Compound; Symmetry; Case; Method; Remark; Result
4H-silicon carbide; P6₃mc, hexagonal; (P_C–Mg_Si) defect complex, most stable geometry for each charge state; HSE06 hybrid DFT; not checked against measurements; "thermodynamic transition level ε(0/-1) relative to the valence band maximum at a hydrostatic volumetric strain of -1.5% 0.926 eV; thermodynamic transition level ε(0/-1) relative to the valence band maximum at a hydrostatic volumetric strain of +1.5% 0.905 eV; defect level E(0/-1) − E_v, (001) biaxial strain of -2% 0.877 eV; defect level E(0/-1) − E_v, (001) biaxial strain of +2% 0.810 eV; CTL (0/-1) from the valence band edge at -1% strain, [100] uniaxial loading, most favourable orientation 0.872 eV; CTL (0/-1) from the valence band edge at +1% strain, [100] uniaxial loading, most favourable orientation 0.900 eV"
wurtzite gallium nitride; P6₃mc, hexagonal; (V_N–Ca_Ga) defect complex, most stable geometry for each charge state; HSE06 hybrid DFT; not checked against measurements; "thermodynamic transition level ε(+2/+1) relative to the valence band maximum at a hydrostatic volumetric strain of -1.5% 0.764 eV; thermodynamic transition level ε(+2/+1) relative to the valence band maximum at a hydrostatic volumetric strain of +1.5% 0.893 eV; defect level E(+2/+1) − E_v, (001) biaxial strain of -2% 0.622 eV; defect level E(+2/+1) − E_v, (001) biaxial strain of +2% 0.923 eV; CTL (+2/+1) from the valence band edge at -1% strain, [100] uniaxial loading, most favourable orientation 0.745 eV; CTL (+2/+1) from the valence band edge at +1% strain, [100] uniaxial loading, most favourable orientation 0.838 eV"
corundum (alumina); -; (Y_Al–Mg_Al) defect complex, most stable geometry for each charge state; HSE06 hybrid DFT; "the supercell may bias an open shell's anisotropy; its two charges lie on unlike sites or axes; not checked against measurements"; "thermodynamic transition level ε(0/-1) relative to the valence band maximum at a hydrostatic volumetric strain of -1.5% 1.133 eV; thermodynamic transition level ε(0/-1) relative to the valence band maximum at a hydrostatic volumetric strain of +1.5% 1.073 eV; defect level E(0/-1) − E_v, (001) biaxial strain of -2% 1.105 eV; defect level E(0/-1) − E_v, (001) biaxial strain of +2% 0.919 eV; CTL (0/-1) from the valence band edge at -1% strain, [100] uniaxial loading, most favourable orientation 1.115 eV; CTL (0/-1) from the valence band edge at +1% strain, [100] uniaxial loading, most favourable orientation 1.085 eV"
zinc blende indium phosphide; -; (N_P–Be_In) defect complex, most stable geometry for each charge state; HSE06 hybrid DFT; the pair may not be bound; "thermodynamic transition level ε(+2/-1) relative to the valence band maximum at a hydrostatic volumetric strain of -1.5% 0.003 eV; thermodynamic transition level ε(+2/-1) relative to the valence band maximum at a hydrostatic volumetric strain of +1.5% 0.295 eV; thermodynamic transition level +2/-1 above the valence band edge for +2% biaxial strain on (001), in the most stable defect orientation 0.231 eV; CTL (+2/-1) from the valence band edge at -1% strain, [110] uniaxial loading, most favourable orientation 0.069 eV; CTL (+2/-1) from the valence band edge at +1% strain, [110] uniaxial loading, most favourable orientation 0.170 eV"